First-principles data

[r2SCAN] RuGe₂ [#12], H in an interstitial position (remark: in a cell of 18 atoms): binding energy of one added H atom = -0.91 eV, volume that one added H atom takes up = 4.9 Å³
[r2SCAN] Ba₃Mg₄Si₄ [#71]: density = 3.61 g/cm³, energy above competing phases = 61 meV/atom, cohesive energy = 3.26 eV/atom, states at Fermi level = 0.07 per eV per atom
[G0W0 from r2SCAN (with r2SCAN's spin-orbit coupling added)] RhSbSe [P213]: computed least direct gap by G0W0 with spin-orbit coupling = 1.58 eV, computed excess of the least direct gap over the band gap by G0W0 with spin-orbit coupling = 0.29 eV
[r2SCAN] GdZr3N4 [Pm-3m]: largest atomic moment = 6.82 μB, magnetisation = 0.00 T, size of the spin polarisation at Fermi level = 0.00 %, lead of parallel spins over the best other order = -20 meV per magnetic atom
[r2SCAN] Ca₆MgCu₂₂ [#107]: density = 5.95 g/cm³, energy above competing phases = 62 meV/atom, cohesive energy = 3.50 eV/atom, states at Fermi level = 0.36 per eV per atom
[HSE06] Li₆Mg₆In₆Te₁₇Se [#1]: computed band gap = 2.49 eV
[r2SCAN+rVV10] Cs₈(SH)₄(SeH)₃F [#6]: volume = 27.3 Å³ per atom
[r2SCAN] SmOCl [#129]: bulk modulus = 86 GPa
[r2SCAN] Ce₃CdAlS₇ [#173], (101̄0) surface (remark: on (10−10), C next to Cd, H to S): energy of CH4's fragments side by side in r2SCAN = 0.87 eV
[r2SCAN] LiCuZnTe₂ [#115], (100) surface: surface energy = 0.31 J/m²
[r2SCAN] Sr3Al2F12 [Ia-3d]: net magnetic moment = 0.00 μB per atom
[r2SCAN+rVV10] SnGeClF₃ [#39]: net magnetic moment = 0.00 μB per atom